Na2ZrSiO5 (space group P4/nmm) | r2SCAN | net moment 0.0 μB/atom
Li3Y2AsP2 (space group R-3m) | r²SCAN+rVV10 | net moment 0.0 μB/atom
Li₅La₂Ni₂N₄ (space group I4/mmm) | PBE | net moment 0.1 μB/atom
Fe₂(OH)₃Cl (space group R3̄m) | r2SCAN | net moment 0.0 μB/atom
SiH₄ (space group C2/c) | r²SCAN+D3 | net moment 0.0 μB/atom
CsAgCl₂ (space group P3₁21) | r2SCAN | net moment 0.0 μB/atom
EuYON (space group P4/mmm) | r2SCAN (remark: the magnetic order is undecided) | net moment 0.0 μB/atom
NaAl2I7 (space group Fdd2) | PBE | net moment 0.0 μB/atom
Li3Al2VO6 (space group C2/m) | r²SCAN+U | net moment 0.0 μB/atom
BPO₄ (space group Pc) | r2SCAN | net moment 0.0 μB/atom
Ca₅PtCd₂ (space group Fmmm) | r2SCAN | net moment 0.0 μB/atom
YAuSCl₂ (space group Pnma) | r2SCAN | net moment 0.0 μB/atom
ordered Na₀.₅Li₀.₅FeF₃ (space group Pc) | r2SCAN | net moment 0.0 μB/atom
MgTi₁₀H₈ (space group I4/mmm) | PBE | net moment 0.0 μB/atom
LiMnFeF₆ (space group P2₁) | r²SCAN+U | net moment 0.0 μB/atom
cubic perovskite CsEuF₃ | r2SCAN (remark: the magnetic order is undecided) | net moment 1.4 μB/atom